Al₄AsP₃ [P4̄m2, #115] | PET-OMat-S+D3(BJ) (machine-learned potential) | bulk elastic modulus 84 GPa
Hf₂N₄NbV [C2/m, #12] | SevenNet-l3i5 (machine-learned potential) | bulk elastic modulus 246 GPa
HgInGaTe4 [Ama2] | PET-MAD-S 1.6+D3(BJ) (machine-learned potential) | bulk elastic modulus 29 GPa
antiperovskite Ca₃NSb | LDA | bulk elastic modulus 69 GPa